Computed values

gas-phase reaction Al(CH2CHCH2)(CH3)2 → Al(CH2CHCH)(CH3) + CH4 by ωB97M(2)//PBE0-D3(BJ) (remark: the same calculation in ωB97M-V missed its lab check on main-group barriers) → ΔH‡(298 K), single step 209.0 kJ mol⁻¹
reaction Ru(PhEt)(chd)* + O* → Ru(cyclo[CH2CHCHCHCHCH])(PhEt)* + OH* on Ru(0001) precovered with 5.0 O per nm², 1.59 nm² cell, PhEt: ethylbenzene, chd: 1,3-cyclohexadiene by rev-vdW-DF2 (remark: this method missed its lab check on clean surfaces' barriers; the clean surface's cell may differ in width) → transition-state energy relative to that on the clean surface, both referenced to the gas phase 0.68 eV
amorphous SiBCN with 8 at.% H (Si28B24N54C8H10 model), one N2 molecule by r²SCAN on r²SCAN+rVV10 geometries (remark: not checked against measurements; the glass is a bond-switching model; for the intact gas, which may also react with the glass; in some cells counted from a lower form of the glass) → solution energy at the most stable site (relative to the free gas, negative if bound, median of 5 cells) -0.06 eV
Ti(CH3NCH2)(N(CH3)2)Cl2 adsorbed on Si-terminated C54-TiSi2(111) by r²SCAN+rVV10//rev-vdW-DF2 (remark: the same calculation in rev-vdW-DF2 missed its lab check) → formation energy relative to Ti(s), CH4(g), NH3(g), HCl(g) and H2(g) -0.68 eV
Al(GeH3)Cl⁻ + Cl dissociation channel of electron attachment to an isolated Al(GeH3)Cl2 molecule by ωB97M-V//ωB97X-D3(BJ) (remark: not checked against measurements) → thermodynamic threshold (T = 0 K) 2.94 eV
gaseous TeCl(OMe) by PBE0-D3(BJ) → Te-Cl bond length (central atom to ligand) 2.336 Å, Te-O bond length (central atom to ligand) 1.933 Å, IAO partial charge of the central Te atom 0.72 e, atoms-in-molecules (AIM) charge of the central Te atom 1.01 e
the reaction CH2* + O* → CH* + OH* on Rh(211) by harmonic transition-state theory on optB88-vdW//rev-vdW-DF2 (remark: the same calculation in rev-vdW-DF2 missed its lab check on barriers) → log10 k_fwd (s⁻¹ per site, unit coverages) at 200 °C 2.4, log10 k_fwd (s⁻¹ per site, unit coverages) at 300 °C 4.1, log10 k_fwd (s⁻¹ per site, unit coverages) at 400 °C 5.3, log10 k_b (s⁻¹ per site, unit coverages) at 300 °C -0.3
Ge-doped polar orthorhombic Hf0.5Zr0.5O2 (Pca2₁) with Ge on 6.25% of cation sites, (001) film at -3% biaxial strain, one quasi-random Hf15Zr15Ge2O64 cell by r²SCAN+rVV10 → average Born effective charge of Ge 4.17 e, average Born effective charge of Hf 5.24 e, average Born effective charge of Zr 5.34 e, average Born effective charge of O -2.61 e
N-decorated O vacancy near the interface of amorphous HfO2 on amorphous InGa3Zn2O8, 0.7 Å into the amorphous InGa3Zn2O8 from interface 1 by HSE06 (remark: one site in one model; this method missed its lab check) → one third of the trace of the 14N hyperfine tensor A, atom with the most spin, charge state +4 49.9 MHz
Si(CH3)3 adsorbed on Cu(111) by rev-vdW-DF2 → shortest adsorbate-to-substrate Si–Cu bond distance 2.62 Å, C-Si bond length of the adsorbed species 1.90 Å
diamond (C), Ir_C defect by DD-RSH-CAM → ZPL (h⁺ capture at q = 0) 3.38 eV, reorganization energy for hole capture by the q = 0 defect 0.31 eV, average phonon energy ⟨ħω⟩ for hole trapping at a defect of charge 0 97 meV, classical barrier for nonradiative hole capture in charge state 0 7.55 eV, photoluminescence peak energy for radiative recombination of a valence-band hole with the defect in charge state 0 3.07 eV, photoluminescence linewidth at 300 K for recombination of a valence-band hole with the defect in charge state 0 0.42 eV
clean NiAl(110), N atom (bonded to 2 C and Si) of intact adsorbed SiH2(NMe2)2, coverage 1.08 per nm² by r²SCAN ΔSCF on r²SCAN+rVV10 geometries (remark: not checked against measurements; the hole is probably overscreened in this small cell) → core-level N 1s binding-energy shift (relative to N bonded to 2 C and Si in gaseous SiH2(NMe2)2, after adding the adsorbate-free surface's work function) -0.30 eV, final-state (screening) part of the N 1s shift (relative to N bonded to 2 C and Si in gaseous SiH2(NMe2)2, after adding the adsorbate-free surface's work function) -2.19 eV